Calculated properties

r2SCAN+rVV10 gives the barium manganese gallium sulfide Ba₂MnGaS₅ (Cmc2₁) a 5p orbital population per Ba atom (occupied states) of 6.0, a barycentre of the filled part of the Ba 5p band referenced to the valence band edge E_v of -12.40 eV, a 3d orbital population per Mn atom (occupied states) of 5.3, a barycentre of the filled part of the Mn 3d band referenced to the valence band edge E_v of -3.35 eV, a 4s orbital population per Ga atom (occupied states) of 1.0 and a barycentre of the filled part of the Ga 4s band referenced to the valence band edge E_v of -8.25 eV. r2SCAN+rVV10 predicts that K2CuGeBr5 (Cmc21) has a V_zz at the Cu nucleus of 9.04 ×10²¹ V/m², an asymmetry parameter of the electric field gradient at Cu of 0.12, a Cu quadrupolar coupling constant C_Q (absolute value) of 48.1 MHz, a highest zero-field quadrupole resonance frequency of the Cu nuclei of 24.1 MHz, a V_zz at the Ge nucleus of -3.84 ×10²¹ V/m² and an asymmetry parameter of the electric field gradient at Ge of 0.23. r2SCAN+rVV10 shifted to the HSE06 gap gives K₃PaGe₂Te₆ (C2/m) a refractive index in the long-wavelength limit of 2.94, an electronic contribution to the dielectric constant of 8.67, a RI at 589 nm of 3.71, a zero-frequency electronic birefringence Δn(0) of 0.522, a birefringence at a wavelength of 589 nm of 1.234 and a threshold energy for direct absorption of 1 per micrometer of 2.08 eV. r2SCAN+rVV10 shifted to the HSE06 gap gives Ca(ClO₂)₂ (Ccce) a refractive index n_a at 589 nm of 1.85, a refractive index along the b axis at 589 nm of 1.74 and a refractive index n_c at 589 nm of 1.84.